DFT results

crystal, space group, system, functional, result
Sn2SSe3, P21/m, "In substituting for Sn (next to 1 S and 5 Se), 25% In", vdW-DF-cx, theoretical E_LUMO − E_HOMO 0.000 eV
RbAu, Pm-3m, -, HSE06, theoretical E_LUMO − E_HOMO 0.197 eV
Ta2O5, P2/m, "N atom occupying an O lattice site (site 1 of 3), 1/20 substitution", HSE06@PBE, theoretical E_LUMO − E_HOMO 2.037 eV; total spin moment per cell 1 μB; largest atomic spin magnetic moment 0.266 μB
Ga2SbAs, P-4m2, "neutral Sb vacancy, cell size N_atoms = 32", r2SCAN, theoretical E_LUMO − E_HOMO 0.000 eV